According to vdW-DF-C09, Al at the Si position in orthorhombic tantalum iridium silicide TaIrSi (Pnma) (1-in-8 replacement) (remark: doubtful: it includes the strain energy of another functional's geometry) has a substitution energy of 0.90 eV.